Simulation summary

| Compound | Symmetry | System | Theory | Result |
|---|---|---|---|---|
| NaRhS2 | No. 160 | - | RPA@r2SCAN | ΔH_f -0.95 eV atom⁻¹ |
| Cd2SeTe | No. 156 | shear strain of +1.5% between the [0001] and [11-20] directions | DFT-HSE06 | calculated direct band gap 1.038 eV; E_strained − E_unstrained 0.289 meV per atom; shear component of the stress tensor 0.192 GPa |